Simulation summary

optB86b-vdW gives a neutral O interstitial in CdSn3Zn2O6 in Cm (24-atom cell, from the pure elements) (remark: doubtful: it includes the strain energy of another functional's geometry) a formation energy of -0.90 eV. DFT (PBEsol) predicts that a neutral scandium antisite on the platinum site (Sc_Pt) in Sc4IrPt2Zn in R-3m (32-atom cell, chemical potentials of the pure elements) has a formation energy of 3.10 eV. hybrid DFT (HSE06) predicts that a neutral germanium antisite on the arsenic site (Ge_As) in Hf6GeAs2 in P31m (27-atom cell, chemical potentials of the pure elements) (remark: doubtful: it includes the strain energy of another functional's geometry) has a formation energy of 0.36 eV. DFT (r2SCAN) gives a neutral platinum antisite on the aluminum site (Pt_Al) in Sr3Pt4Al4 in I-42m (33-atom cell, chemical potentials of the pure elements) a formation energy of 0.44 eV. hybrid DFT (HSE06) gives a neutral vacancy on the aluminum sublattice (V_Al) (next to 4 Al, 4 Ni and 4 Ti) in Ti2TaNi2Al5 in P4/mbm (40-atom cell, chemical potentials of the pure elements) (remark: doubtful: it includes the strain energy of another functional's geometry) a formation energy of 1.42 eV. DFT (r2SCAN) predicts that a neutral Ge-on-S antisite (site 3 of 4) in KLaGeS4 in P21 (28-atom cell, from the pure elements) has a formation energy of 4.05 eV. DFT (r2SCAN) gives a neutral ruthenium antisite on the nickel site (Ru_Ni) in RuIr6Ni in P4/mmm (32-atom cell, chemical potentials of the pure elements) a formation energy of -0.39 eV. hybrid DFT (HSE06) predicts that a neutral O interstitial in NbGaF6 in P312 (24-atom cell, from the pure elements) (remark: doubtful: it includes the strain energy of another functional's geometry) has a formation energy of -2.32 eV. DFT (PBEsol) gives a neutral vacancy on the indium sublattice (V_In) (9-fold site) in Y3AgIn5 in P31m (27-atom cell, chemical potentials of the pure elements) a formation energy of 1.23 eV. DFT (PBEsol) gives a neutral vacancy on the zinc sublattice (V_Zn) (site 2 of 7) in Zn7S6Se in R3m (42-atom cell, chemical potentials of the pure elements) a formation energy of 3.94 eV. DFT (PBEsol) predicts that a neutral Sb vacancy (4-fold site) in LaIrRhSb2 in P4/nmm (30-atom cell, from the pure elements) has a formation energy of 2.45 eV. DFT (PBEsol) gives a neutral vacancy on the iridium sublattice (V_Ir) in MgSc4Ir2Cu in R-3m (32-atom cell, chemical potentials of the pure elements) a formation energy of 3.15 eV. hybrid DFT (HSE06) predicts that a neutral yttrium interstitial (Y_i) in Mg3Y3CuZnGa in P3 (27-atom cell, chemical potentials of the pure elements) (remark: doubtful: it includes the strain energy of another functional's geometry) has a formation energy of 3.38 eV. PET-MAD-S 1.6 (machine-learned potential) gives a neutral Si vacancy (site 3 of 3) in Sr2Pt3GaSi4 in P-4m2 (30-atom cell, from the pure elements) a formation energy of 1.18 eV. PET-OMat-S (machine-learned potential) predicts that a neutral vacancy on the molybdenum sublattice (V_Mo) in Mo2Al in P-3m1 (in the aluminum-rich limit, using a cell of 27 atoms) has a formation energy of 1.86 eV. hybrid DFT (HSE06) predicts that a neutral Sc vacancy (site 1 of 2) in Sc2Se3 in C2/c (30-atom cell, Se-rich) (remark: doubtful: it includes the strain energy of another functional's geometry) has a formation energy of 3.47 eV.